Computed values

According to r²SCAN+rVV10, a shorted MIM capacitor with a wurtzite AlN(0001) dielectric and Ir(110) electrodes (8 cation planes thick, fcc Ir strained to fit the film, abrupt single-domain model) (remark: not checked against measurements) has an out-of-plane electric field in the film (negative if it opposes the polarization) of -3.1 MV/cm.

According to r²SCAN with semicore states, an O atom (bonded to 2 In and 1 Zn at 1.91 to 2.09 Å) in amorphous InGaZnO4 (cooled at 3 K/ps) (defect-free, quenched sample 7) (remark: such values missed their lab check; a learned potential made the glass) has a quadrupole coupling C_Q of ¹⁷O of 5.37 MHz.

According to RPBE on r²SCAN+rVV10 geometries, single W atom on suspended h-BN monolayer with a tetravacancy centred on one N whose 6 edge atoms are each terminated by one H (remark: not checked against measurements; assumes that the spin changes freely) has a barrier to pass through the sheet from where it lands of 1.18 eV.

At the HSE06 on r²SCAN geometries level, a Zn atom (bonded to 4 O at 1.91 to 2.07 Å) in amorphous In-Ga-Zn oxide (In:Ga:Zn = 1:1:4) (defect-free, quenched sample 4) (remark: such values missed their lab check; a learned potential made the glass) shows a quadrupole coupling C_Q of ⁶⁷Zn of 24.7 MHz.

At the RPBE//rev-vdW-DF2 level, CH2CH2OH(a) → CH2CHOH(a) + H(a) on the Cu(111) facet shows an activation barrier from the adsorbed reactant of 0.97 eV.

At the ωB97M-V//ωB97X-D3(BJ) level, the gas-phase dissociative ionization e⁻ + BCl3(NMe3) → BCl2(NMe3)⁺ + Cl + 2 e⁻ (remark: not checked against measurements) shows a thermochemical threshold energy at 0 K of 10.10 eV.

According to PBEsol on HSE06 geometries, the Al_Hf defect in ferroelectric orthorhombic HfO2 (charge +1, spin 1, about C1 symmetry, nucleus: O with 1 Al at 2.02 Å and 2 Hf at 2.16 to 2.31 Å, with the most spin, mean of 2 alike) (remark: a lower, rearranged state exists; the electron may be partly the host's own) has an isotropic ¹⁷O hyperfine coupling a of -12.2 MHz, an axial ¹⁷O hyperfine coupling b (A∥ = a + 2b) of -42.4 MHz, a quadrupole coupling eQVzz/h of ¹⁷O of -8.17 MHz and a net spin on the atom (in its Voronoi cell) of 0.588 electrons.

According to DFT (PBEsol), the P21/c monoclinic phase of ZrO2 with Lu dopants at 6.25% of cation sites and charge-neutralizing O vacancies at 1.56% of sites (clamped to the polar phase's (001) plane at 0% biaxial strain, in its own lowest orientation, one quasi-random Zr30Lu2O63 cell) (remark: not checked against measurements) has a shortest edge of the pseudocubic cell of 5.061 Å, a middle edge of the pseudocubic cell of 5.261 Å and a longest edge of the pseudocubic cell of 5.298 Å.

At the r²SCAN+rVV10//rev-vdW-DF2 level, the reaction Al(N(CH3)3)* → Al* + N(CH3)3* on Al-terminated γ-TiAl(110) (remark: the same calculation in rev-vdW-DF2 missed its lab check; the energy of spin polarization is rev-vdW-DF2's; the slab's lower magnetic state isn't used) shows an activation barrier from the adsorbed reactant of 1.07 eV.

According to HISS, Cl_O in amorphous In-Ga-Zn-O (In:Ga:Zn = 10:1:1) (at an O site originally bonded to In at 2.01 Å, In at 2.12 Å, In at 2.14 Å) (remark: a learned potential made the glass; not checked against measurements; one site in one model) has a transition level below conduction band (+1/-1) of -0.51 eV.

At the r²SCAN+rVV10 level, the reaction SiH4(g) → SiH3* + H* (dissociative adsorption) at the two atoms of one dimer (bare Ge and bare Ge) on clean Ge-terminated Si(001)-(2×1) (2.36 nm² cell) shows a length of the new Si-Ge bond in the product of 2.37 Å and a length of the new H-Ge bond in the product of 1.54 Å.

At the optB88-vdW//rev-vdW-DF2 level, O loss from MoO2Br* to give MoOBr* and O* on the Si-terminated (10-11) facet of hexagonal-phase MoSi2 (remark: the same calculation in rev-vdW-DF2 missed its lab check; no saddle, as the path falls straight to the products) shows an energy of the proposed path's top above the adsorbed reactant of 0.84 eV.

At the r²SCAN ΔSCF on r²SCAN+rVV10 geometries level, an O atom (bonded to Ru, and to 2 Ru of the surface) of intact adsorbed RuO4 on Ru(0001) with one hcp-bound O atom per four top-layer Ru atoms (2×2 periodicity) (coverage 0.99 per nm²) (remark: not checked against measurements; partly dissociated, with a bond stretched by over 18%; at best metastable, as a reacted form is lower) shows a core-level O 1s binding-energy shift (relative to O bonded to Ru in gaseous RuO4, after adding the adsorbate-free surface's work function) of -4.22 eV, an initial-state part of the O 1s shift (relative to O bonded to Ru in gaseous RuO4, after adding the adsorbate-free surface's work function) of -0.85 eV and a final-state (screening) part of the O 1s shift (relative to O bonded to Ru in gaseous RuO4, after adding the adsorbate-free surface's work function) of -3.37 eV.

According to r2SCAN meta-GGA, GaAs in F-43m (under a constant hydrostatic tension of 2 GPa, in tension along [111], other stresses relaxed, stress and strain counted from the hydrostatic state) has a strain enthalpy (at 1% tensile strain) of 1.0 meV/atom, a strain enthalpy (at 2.5% tensile strain) of 5.8 meV/atom, a strain enthalpy (at 5% tensile strain) of 22.3 meV/atom, a strain enthalpy (at 7.5% tensile strain) of 47.8 meV/atom, a strain enthalpy (at 10% tensile strain) of 80.4 meV/atom and a strain enthalpy (at 12.5% tensile strain) of 117.4 meV/atom.

At the r²SCAN+rVV10 level, Mg in place of Hf at the 180° domain wall on (010) in polar orthorhombic (Pca21) Hf0.5Zr0.5O2 (with the tetragonal pattern kept and the polar layers in register, cations ordered in planes that alternate along c, charge -2, defect at (0, 0, 0) of the non-polar parent's cell, one defect per 53 Å² of wall) (remark: not checked against measurements; the wall slides freely from some places; uncorrected for its images' field, which can attract the wall) shows a binding energy to the wall (positive if they attract) of 0.032 eV.

According to PBE0-D3(BJ)//ωB97X-D3(BJ), gaseous TaCl5 (name: tantalum pentachloride) (remark: not checked against measurements) has a vertical ionization energy of 10.91 eV, an adiabatic ionization energy of 10.12 eV, a vertical electron affinity of 2.28 eV, an adiabatic electron affinity of 2.50 eV and an anion vertical detachment energy of 2.78 eV.

At the HSE06 on r²SCAN geometries level, a Ga atom (bonded to 4 O at 1.81 to 1.92 Å) in amorphous In-Ga-Zn oxide (In:Ga:Zn = 1:1:2) (defect-free, quenched sample 4) (remark: such values missed their lab check; a learned potential made the glass) shows a quadrupole coupling C_Q of ⁷¹Ga of 27.7 MHz.

According to optB88-vdW//rev-vdW-DF2, the reaction RhCl(CO)* → RhCl* + CO* on Rh(111) precovered with 6.0 CO per nm² (1.01 nm² cell) (remark: the same calculation in rev-vdW-DF2 missed its lab check on clean surfaces' barriers; only an estimate, as no saddle converged) has an activation barrier from the adsorbed reactant of 0.82 eV and an energy of the transition state less that on the clean surface, both relative to the gas of 0.54 eV.

According to r2SCAN meta-GGA, tetragonal (P42/nmc) Hf0.5Zr0.5O2 with Al on 12.5% of the cation sites, Ge on 6.25% of the cation sites and compensating vacancies on 3.12% of the O sites (stress-free, one quasi-random Hf13Zr13Al4Ge2O62 cell) (remark: not checked against measurements; the tetragonal cell is distorted, and is tetragonal only on average) has a shortest edge of the pseudocubic cell of 5.030 Å, a middle edge of the pseudocubic cell of 5.033 Å and a longest edge of the pseudocubic cell of 5.201 Å.

According to LAK ΔSCF on r²SCAN geometries, a Ga atom (neighbours O at 1.89, 1.92, 1.99 and 2.08 Å; H at 1.58 Å; nearest metal Zn at 2.88 Å; 1.58 Å from the defect) at an O vacancy holding two H (charge 0; as two H on metals; the missing O was bonded to 2 Ga and 1 Zn; nearest metals Ga at 1.9 Å, Zn at 1.9 Å, Ga at 2.2 Å, Ga at 2.8 Å and In at 3.6 Å) in non-crystalline In–Ga–Zn oxide with [In]:[Ga]:[Zn] = 2:1:1 (remark: not checked against measurements; a learned potential made the glass; includes a lasting rearrangement of the glass) has a core-level Ga 2p binding-energy shift (relative to its element's mean in the defect-free film) of -0.29 eV.

According to scalar-relativistic LDA, a two-atom system of uncharged Al and Mn in free space (lowest electronic state found, relative to the separate atoms) (remark: not checked against measurements) has an interaction energy (0.15 Å apart) of 11062.9 eV, an interaction energy (0.2 Å apart) of 6311.6 eV, an interaction energy (0.25 Å apart) of 4002.2 eV, an interaction energy (0.3 Å apart) of 2692.7 eV, an interaction energy (0.35 Å apart) of 1817.0 eV and an interaction energy (0.4 Å apart) of 1260.4 eV.

According to optB88-vdW//rev-vdW-DF2, atomic Zn adsorbed on Ir(111) precovered with 15.5 Zn per nm² (1.03 nm² cell) (remark: the same calculation in rev-vdW-DF2 missed its lab check on clean surfaces) has an adsorption energy (negative if bound) of -0.40 eV and a change in adsorption energy from the clean surface (positive if weaker) of 1.27 eV.

According to RPBE//rev-vdW-DF2, the formation of Co(CO)2(NO)* and CO* from Co(CO)3(NO)* on the Si-terminated (111) face of CoSi2 precoated with silicon at 16.1 at./nm² (1.12 nm² cell) (remark: it binds differently on the clean surface; the clean surface's value is doubtful) has an energy of the transition state less that on the clean surface, both relative to the gas of 0.50 eV.

According to a collision-limit estimate on r²SCAN-D4//PBE0-D3(BJ), the gas-phase reaction WHCl5 → WCl5 + H (remark: not checked against measurements; spin-orbit coupling is treated only roughly) has a log10 of an upper bound on the high-pressure rate constant in s⁻¹ (200 °C) of -0.3, a log10 of an upper bound on the high-pressure rate constant in s⁻¹ (300 °C) of 2.5 and a log10 of an upper bound on the high-pressure rate constant in s⁻¹ (400 °C) of 4.5.